{"compound": "InGaZnO4 in the amorphous phase", "system": "Zn atom (bonded to 4 O; 2.67 Å from the defect) at an O vacancy (charge +2; the missing O was bonded to 1 Ga and 3 Zn; nearest metals Zn at 2.1 Å, Zn at 2.6 Å, Zn at 2.7 Å, Ga at 2.9 Å and In at 3.5 Å)", "method": "LAK on r2SCAN geometries", "remark": "such values missed their lab check; a learned potential made the glass", "zinc-67 quadrupolar coupling C_Q [MHz]": -21.1}